With transition-state theory on rev-vdW-DF2//r²SCAN+rVV10, we obtain for tetrakis(dimethylamido)titanium adsorbed on a full inhibitor layer of bis(dimethylamino)dimethylsilane (bound by SiMe2(NMe2)2 + H* → SiC4H12N* + C2H7N; 2.1 per nm²) on amorphous SiO2 with 4.1 OH per 100 Å² of surface (1.45 nm² slab cell, gas phase at 10 Pa) (remark: not checked against measurements; one patch of a glass that a learned potential made; the slab has a lower form; with estimated vibrations) a log₁₀ of the equilibrium fractional surface coverage of the undissociated molecule at 250 °C, reactions excluded of -9.6.

Calculations on one W atom on free-standing monolayer 1H-WS2 with one S vacancy in the upper face with rev-vdW-DF2 on r²SCAN+rVV10 geometries (remark: not checked against measurements; from below, a trap on the path costs more to leave; assumes that the spin changes freely) yield a through-layer migration barrier for an atom landing on the upper face, relative to its landing site of 3.99 eV and an Ea for penetration of the sheet from below, from the landing site of 2.79 eV.

With ωB97M-V/C-PCM//B3LYP-D4, we obtain for the reaction HF + Ti(OH)3(OTiF3) → TiF4 + Ti(OH)4 in aqueous solution (non-ionized species at 1 mol·L⁻¹ in pure water, solvent not modeled explicitly) (remark: checked against only a few measurements) a ΔrG(25 °C) of -6.7 kJ mol⁻¹.

Calculations on Cu [Fm-3m, No. 225] (strained along the (100) plane normal, no lateral cell relaxation) with DFT-r2SCAN (remark: not checked against measurements; approximate; only a few wavevectors were tested) yield a σ_true at first loss of stability (elastic instability) of 20.4 GPa and a relative elongation ΔL/L0 at the first loss of stability of 15.0 %.

With transition-state theory on r²SCAN+rVV10, we obtain for the reaction O-H* + Si2H6 → O-SiH3* + SiH4 on amorphous Al2O3 with 7.2 OH per 100 Å² of surface (1.11 nm² slab cell, gas phase at 10 Pa) (remark: this method missed its lab check on sticking probabilities; one patch of a glass that a learned potential made; other bonds change too; the slab has a lower form) a log kb (base 10, backward reaction, s⁻¹) at 250 °C of -7.6 and a base-10 logarithm of the reactive sticking coefficient, 250 °C of -8.1.

Calculations on the gas-phase dissociative electron attachment e⁻ + WO(NMe2) → WO + NMe2⁻ with ωB97M-V//ωB97X-D3(BJ) (remark: not checked against measurements; a ground state's spin is unsure) yield a thermochemical threshold at 0 K of 2.96 eV.

With scalar-relativistic r²SCAN, we obtain for an isolated S⁰–Te⁰ atom pair (lowest electronic state located, positive if the negative end points away from Te) a dipole moment at R = 0.25 Å of 4.21 D, a dipole moment at R = 0.3 Å of 1.74 D, a dipole moment at R = 0.35 Å of 2.30 D, a dipole moment at R = 0.45 Å of -2.67 D, a dipole moment at R = 0.5 Å of -3.12 D and a dipole moment at R = 0.6 Å of -0.63 D.

Calculations on an isolated Xe⁰–La⁰ atom pair (lowest-lying state found, classical elastic scattering, repulsive part of the interaction, vs. relative kinetic energy) with scalar-relativistic MP2 (remark: not checked against measurements; less sure, as one determinant describes the pair poorly) yield a σm at 100 eV of 6.96 Å², a σm at 300 eV of 4.17 Å², a σm at 1000 eV of 2.20 Å² and a σm at 3000 eV of 1.15 Å².

With optB88-vdW//rev-vdW-DF2, we obtain for the reaction Ru(hfac)2(CO)2* → Ru(hfac)2(CO)* + CO* on Ru(0001) (hfac: hexafluoroacetylacetonate) (remark: this method puts whole depositions too far uphill) a reaction energy E_rxn, non-interacting separate adsorbates of -1.46 eV.

Calculations on Co [P6_3/mmc, No. 194] with DFT-PBEsol (remark: not checked against measurements) yield a ballistic conductance per cross-sectional area of the bulk crystal for [2-1-10] transport at 300 K of 1.12 ×10¹⁵ S/m².

With ωB97M-V/SMD//B3LYP-D4, we obtain for the third intermediate in the aqueous cleavage of the Si-N bond of SiF3-NH2 (a cluster model of silicon nitride) by OH⁻ (3 further explicit waters, etchant at 1 mol/L, associative path; at this point: adduct) a Si-N Wiberg bond order (bond to the leaving group) of 0.45, an IAO charge on the central Si atom of 2.00 e, an IAO-derived partial atomic charge on the N being displaced of -0.79 e and a Wiberg bond order of the new Si–O bond of 0.81.

With scalar-relativistic r²SCAN, we obtain for an isolated Fe⁰–Pt⁰ atom pair (lowest electronic state located, positive if the negative end points away from Pt) a dipole moment at R = 0.7 Å of -1.19 D, a dipole moment at R = 0.8 Å of -1.15 D, a dipole moment at R = 0.9 Å of -1.11 D, a dipole moment at R = 1 Å of -0.97 D, a dipole moment at R = 1.1 Å of -0.56 D and a dipole moment at R = 1.2 Å of 1.52 D.

Calculations on the reaction P-O + HCl → P-Cl + H-O of one molecule with one P-O bond in PSG with a 1:8 P:Si atomic ratio (modeled as Si32P4O74) (minimum over the sampled bonds of this type) with PBE0-D3(BJ) on r²SCAN+rVV10 geometries (remark: barely checked against measurements; the glass is a bond-switching model; probably about 0.2 eV too low, to judge by coupled cluster on molecules; a higher saddle may lie on the way) yield an ETS (vs. free gas + empty glass) of 1.30 eV.

With RPBE, we obtain for pseudomorphic Os on Au(110) (remark: the same calculation in r2SCAN+rVV10 missed its lab check on wetting; two layers have merged into one denser, buckled layer) an energy change per atom on transferring metal from its unstrained bulk to monolayer 3 of 0.43 eV.

Calculations on AlN with 16.7% cation-site B doping in the layered-hexagonal (h-BN-type) phase, layers held planar (0 GPa, Al40B8N48 quasirandom supercell, single configuration) with DFT-PBEsol (remark: the same calculation in HSE06 missed its lab check) yield a theoretical band gap (counting any defect levels) of 3.07 eV.

With r²SCAN on HSE06 geometries, we obtain for a pair made of P substituting for Si and C substituting for Si in beta-Si3N4 (charge 0, spin 1/2, about C1 symmetry, nucleus: N with 1 P at 1.54 Å and 1 Si at 1.66 Å, 2.51 Å from the atom with the most spin) (remark: in a test radical the isotropic part was over 25% off the all-electron value) an a_iso(¹⁴N) of 15.8 MHz and an axial part b of the ¹⁴N hyperfine interaction (A∥ = a_iso + 2b) of 1.15 MHz.

With TASK on r²SCAN+rVV10 geometries, we obtain for ferroelectric t-BaTiO3(001) (P4mm) between (001)-oriented platinum plates with no voltage across them (21 cation planes thick, ending in TiO2, fcc Pt strained to fit the film, abrupt single-domain model) (remark: the same calculation in HSE06 missed its lab check; carriers spilled into the film in r2SCAN+rVV10, so barriers and fields reflect a pinned band edge, not the interface) a conduction-band offset from the electrode Fermi level (P away from the interface) of 0.48 eV, an electron barrier Φe at the interface with positive bound polarization charge of -0.27 eV, a hole Schottky barrier height with polarization pointing away from the interface of 2.13 eV and a p-type SBH (polarization into the interface) of 2.88 eV.

With scalar-relativistic r²SCAN, we obtain for an isolated Na⁰–Y⁰ atom pair (minimum-energy electronic state among those found) a HOMO energy at 0.5 Å of -3.61 eV, a HOMO energy at 0.6 Å of -3.11 eV, a HOMO energy at 0.7 Å of -2.80 eV, a HOMO energy at 0.8 Å of -3.96 eV, a HOMO energy at 0.9 Å of -4.01 eV and a HOMO energy at 1 Å of -3.76 eV.

Calculations on CH3O on Ir(211) (lateral cell area: 1.09 nm²) with r²SCAN+rVV10//rev-vdW-DF2 (remark: the surface itself rearranges; a forced packing, past saturation) yield a coverage-dependent average formation energy per adsorbate, θ = 13.7 nm⁻², relative to CH4, H2O and H2 in the gas phase of 1.91 eV.

Calculations on the reaction HCl(g) → HCl(surface, split or whole) on restructured, hydroxylated h-La2O3(0001) surface bearing OH, after uptake of 1.7 HCl molecules per nm² (A = 1.20 nm² per surface cell) with HSE06//r²SCAN+rVV10 (remark: not checked against measurements; a rebuilt layer, which a real surface needn't reach) yield an average reaction energy from zero to this coverage of -2.10 eV and a mean differential reaction energy over the coverage step from 0.8 per nm² to this coverage of -1.91 eV.

Calculations on a surface Zn atom (bonded to 4 O; 2.6 Å below the adsorbate-free surface's top heavy atom) beside the adsorbed product of the step O-H* + O-Mg(C5H5)* → (O)2Mg* + CpH (earlier: MgCp2 binds at O-H and loses Cp as CpH) on a-InGaZnO4 functionalized with OH at 6.9 groups/nm² (areal coverage of 0.86 per square nanometer) with r²SCAN+rVV10 (remark: one small patch, and a learned potential made the glass; the surface is metastable, as it has a lower form; the product may have lower forms) yield a Zn-O bond length (min) of 1.93 Å and a largest bond length d(Zn–O) of 2.06 Å.

Calculations on PhSH adsorbed on Si(100)-(2×1), with one H on each dimer atom (molecular adsorption, coverage 0.85 nm⁻²) with ωB97M-V//r²SCAN+rVV10 (remark: not checked against measurements) yield an electronic adsorption energy ΔE_ads, exothermic negative of -0.50 eV.

Calculations on an isolated Sb⁰–Ir⁰ atom pair (state: lowest found, energy reference: free atoms) with scalar-relativistic LDA (remark: not checked against measurements; lacks spin-orbit coupling, which matters here) yield an interatomic potential energy U(r) at r = 1.1 Å of 195.1 eV, an interatomic potential energy U(r) at r = 1.2 Å of 124.7 eV, an interatomic potential energy U(r) at r = 1.3 Å of 79.50 eV, an interatomic potential energy U(r) at r = 1.4 Å of 49.13 eV, an interatomic potential energy U(r) at r = 1.5 Å of 28.89 eV and an interatomic potential energy U(r) at r = 1.6 Å of 15.73 eV.

With DD-r²SCAN, we obtain for F substituting for O in wurtzite ZnO (minimum-energy configuration at every charge state) (remark: not checked against measurements) a minimum principal component of the elastic dipole tensor, charge state +1, Fermi level at the valence band maximum (positive for expansion) of 4.6 eV, a P2 (principal elastic dipole components ordered P1 ≤ P2 ≤ P3, positive = expansive), q = +1, EF = E_VBM of 6.0 eV and a largest elastic dipole eigenvalue at charge +1, Fermi energy at the valence-band maximum (positive if the lattice expands) of 6.0 eV.